Calculated properties

formula & space group & system & method & remark & valence band maximum below the vacuum level [eV] \\
\hline
monoclinic ordered In$_{0.5}$Ga$_{1.5}$NSb & Cm & (010) surface, 5.7 Å thick & rev-vdW-DF2 & - & 5.02 \\
BaAl2Ti2O8 & P-3 & (10-11) surface, 8.2 Å film & DFT (PBEsol) & - & 6.62 \\
monoclinic Sb$_{3}$AsS$_{6}$ & P2$_{1}$/m & isolated sheet, layer count 1 & r2SCAN+D3(BJ) & - & 5.61 \\
rhombohedral SiSb$_{2}$Te$_{4}$ & R-3m & isolated sheet, layer count 1 & rev-vdW-DF2 & - & 4.89 \\
Na4SnSe4 & P-421c & (001) surface, 10.9 Å film & HSE06 hybrid DFT & - & 6.30 \\
monoclinic Sc$_{2}$CrF$_{8}$ & C2/m & (110) surface, 15.3 Å thick & HISS & - & 8.27 \\
monoclinic ordered In$_{0.2}$Al$_{0.8}$P$_{0.4}$As$_{0.6}$ & Cm & (010) surface, 4.0 Å thick & DFT-LDA & - & 5.81 \\
monoclinic Mn$_{2}$SbVO$_{6}$ & P2$_{1}$/c & (010) surface, 5.4 Å thick & r2SCAN meta-GGA & not the ground state & 5.82 \\
HgSbAs & R3m & (11-20) surface, 9.7 Å film & TM & - & 4.29 \\
orthorhombic YAgSe$_{2}$ & P2$_{1}$2$_{1}$2$_{1}$ & (001) surface, 20.4 Å thick & r2SCAN+rVV10+SOC & - & 6.08 \\
Sr3GeO & Pnma & (100) surface, 14.2 Å film & r2SCAN meta-GGA & - & 1.86 \\
Mo2S2SeTe & Cm & sheet, 1 layer & rMGGAC & doubtful & 5.98 \\
rhombohedral CaHgBr$_{2}$ & R-3m & (11-20) surface, 6.2 Å thick & HSE06 hybrid DFT & - & 5.66 \\
HgGa$_{2}$Se$_{2}$ & - & (010)-oriented film, thickness ≈ 9 Å, indexed as {11-20} in the underlying hexagonal cell, S substituted for the outermost Se & DFT-LDA & - & 5.18 \\
Ga2BN3 & Imm2 & (100) surface, 8.8 Å film & HLE17 & - & 6.55 \\
hexagonal NaGeP & P6$_{3}$mc & (11-20) surface, 9.0 Å thick & r2SCAN+rVV10 & - & 3.74 \\